| crystal | space group | case | functional | remark | result |
|---|---|---|---|---|---|
| an isolated pair of neutral P and Ta atoms | - | lowest electronic state found, head-on collision, by centre-of-mass energy | scalar-relativistic PBE0 | not checked against measurements | internuclear separation at closest approach for E = 1000 eV 0.569 Å; internuclear separation at closest approach for E = 3000 eV 0.4002 Å |
| alpha-Al2O3 | R-3c, rhombohedral | fluorine substituting for oxygen (F(O)), most stable geometry for each charge state | DD-r²SCAN | not checked against measurements | relaxation volume for q = +1, E_F at the VBM 1.5 Å^3; Ω_rel for q = +1 with E_F at the conduction-band minimum 9.5 Å^3; sensitivity of the defect formation energy to biaxial tensile strain in the (001) plane, charge state +1, electron chemical potential at the VBM 48 meV/%; minimum ∂E_form/∂ε over orientations, uniaxial tension along [100] with lateral relaxation, charge state +1, Fermi level at E_v -6 meV/%; maximum strain derivative of the defect formation energy over orientations, uniaxial tension along [100], charge state +1, Fermi level at the VBM 28 meV/% |